DFT results

r2SCAN run on Cu (Fm-3m), Re on Cu's site at the top of the slip by 1/6[11-2] on (111) finished: Bader charge of Re (on the site nearest the fault plane) = 0.02 e, distance from Re to its nearest atom (on the site nearest the fault plane) = 2.508 Å, Bader charge of Re (far from the fault) = 0.01 e, distance from Re to its nearest atom (far from the fault) = 2.558 Å, relaxation volume (far from the fault) = 4.3 Å³